- Pt3SnSeS7 (space group Cm), Au substituting for Pt (site 3 of 3), 16.7% Au: DFT (PBEsol) (remark: doubtful) total spin moment per cell 0.479 Bohr magnetons, largest on-site spin moment 0.100 Bohr magnetons
- RbMgIrCl6 (space group P312), neutral F interstitial, 27-atom cell: AM05 total spin moment per cell 0.994 Bohr magnetons, largest on-site spin moment 0.266 Bohr magnetons
- hexagonal MoW2Se2Te4 (space group P-6m2), point defect W_Te^{0} (site 2 of 2), 36-atom cell: rVV10 (remark: doubtful) total spin moment per cell 0.458 Bohr magnetons, largest on-site spin moment 0.089 Bohr magnetons
- Ga2SeS, point defect S_Ga^{0} (next to 1 Ga, 2 S and 1 Se) in a sheet, 32-atom cell: DFT (PBEsol) total spin moment per cell 1 Bohr magnetons, largest on-site spin moment 0.362 Bohr magnetons
- monoclinic PtS2O8 (space group C2/m), point defect Cu_i^{0}, 33-atom cell: r2SCAN+rVV10 total spin moment per cell 1 Bohr magnetons, largest on-site spin moment 0.583 Bohr magnetons
- trigonal Ti2Al2BaO8 (space group P-3), point defect Va_Ti^{0}, 26-atom cell: DFT (r2SCAN) total spin moment per cell 4 Bohr magnetons, largest on-site spin moment 0.863 Bohr magnetons
- triclinic MoV2TaO6 (space group P1), point defect F_O (site 2 of 2), 1 in 18: SOGGA (remark: doubtful) total spin moment per cell 8.01 Bohr magnetons, largest on-site spin moment 2.102 Bohr magnetons
- monoclinic Fr2Te3 (space group Cc), point defect As_Te (5-fold site), 1 in 18: DFT (PBEsol) total spin moment per cell 1 Bohr magnetons, largest on-site spin moment 0.289 Bohr magnetons
- trigonal SrGeV2O8 (space group P-3), point defect Ge_V^{0}, 36-atom cell: MS2 total spin moment per cell 1 Bohr magnetons, largest on-site spin moment 0.512 Bohr magnetons
- laitakarite (Bi4Se3) (space group R-3m), Be substituting for Bi (3-fold site), 1 in 16: r2SCAN+rVV10 (remark: doubtful: the moment doesn't fit the electron count, so bands are partly filled on this k-mesh) total spin moment per cell 0.691 Bohr magnetons, largest on-site spin moment 0.104 Bohr magnetons
- orthorhombic SnSr2O4 (space group Cmce), point defect Nb_Sn, 1 in 4: r2SCAN+D3(BJ)-ATM total spin moment per cell 1 Bohr magnetons, largest on-site spin moment 0.535 Bohr magnetons
- cubic InCu4Gd (space group F-43m), point defect Ca_Gd, 1 in 4: PBEsol+SOC (remark: doubtful) total spin moment per cell 20.95 Bohr magnetons, largest on-site spin moment 6.743 Bohr magnetons, largest absolute orbital contribution to an atom's magnetic moment 0.049 Bohr magnetons
- InGaSeTe (space group P63mc), Cd substituting for In, 1 in 8: rVV10 (remark: doubtful: the moment doesn't fit the electron count, so bands are partly filled on this k-mesh) total spin moment per cell 0.532 Bohr magnetons, largest on-site spin moment 0.025 Bohr magnetons
- MgCd3Te4 (space group P-43m), Bi substituting for Te, 1 in 16: r2SCAN+D3(BJ) (remark: doubtful) total spin moment per cell 1 Bohr magnetons, largest on-site spin moment 0.211 Bohr magnetons
- monoclinic VO3 (space group C2/m), point defect P_O (site 3 of 6), 8.33% P: r2SCAN+D3(BJ) total spin moment per cell 3 Bohr magnetons, largest on-site spin moment 1.065 Bohr magnetons
- chalcopyrite ZnSiP2, point defect Ru_Zn, 10% Ru: SCAN+rVV10 total spin moment per cell 1.999 Bohr magnetons, largest on-site spin moment 0.936 Bohr magnetons